Calculated properties

Task: estimate the PBEsol result for ordered AlP0.6Sb0.4 (#160) (-4.5% biaxial strain in the (10-10) plane, other dimensions held).
Answer: min. optical phonon freq. at Γ (imag. as negative) 24.47 cm^-1

Task: estimate the r2SCAN result for InSnSb2 (#65).
Answer: cell volume per atom 28.7 Å³ per atom

Task: estimate the LDA result for InGa4N4Sb (#160).
Answer: cell volume per atom 14.5 Å³ per atom

Q: What does r2SCAN give for GeTiN2O (#107) (on the lattice of HfTiN2O)?
A: The average nearest-neighbor distance is 1.928 Å and the average nearest-neighbor distance at the 5-coordinate Ge site is 2.022 Å.